DFT results

| Compound | System | Method | Remark | Result |
|---|---|---|---|---|
| substitutional C on an O site near the amorphous Al$_2$O$_3$/amorphous InGaZnO$_4$ interface | 1.2 Å into the a-InGaZnO$_4$ from interface 1 | HSE06 | one site in one model; a metastable level; the glass itself may hold the carrier; a nearby site is lower; a lower state of another sort isn't counted; includes a wider rearrangement of the stack; an unsure charge correction; this method missed its lab check | (+5/+4) charge transition level above the VBM of amorphous InGaZnO$_4$ 0.63 eV |
| vacant O site with 2 of the surrounding O atoms replaced by 2 N near the SiO$_2$/InGaZnO$_4$ interface (both amorphous, model 2) | 0.5 Å into the a-InGaZnO$_4$ from interface 2 | TASK | one site in one model; a metastable level in HSE06; the glass itself may hold the carrier; involves a charge at which two N have bonded as N2 or its anion; a nearby site is lower; a lower state of another sort isn't counted; the defect moves or rebonds away from this site; includes a wider rearrangement of the stack; an unsure charge correction; the same calculation in HSE06 missed its lab check | (+4/+3) charge transition level above the VBM of amorphous InGaZnO$_4$ 0.43 eV |
| V_Ga + H near the interface of an amorphous HfO$_2$ film on amorphous InGaZnO$_4$ | 1.0 Å into the a-InGaZnO$_4$ from interface 1 | HISS | one site in one model; one charge is only metastable; the glass itself may hold the carrier; includes a wider rearrangement of the stack; the same calculation in HSE06 missed its lab check | (0/-1) charge transition level above the VBM of amorphous InGaZnO$_4$ 4.38 eV |